Simulation summary

NbNiSi [Pnma], (001) surface, 3.5 Å film
functional: r2SCAN meta-GGA
E_surf: 2.51 J/m^2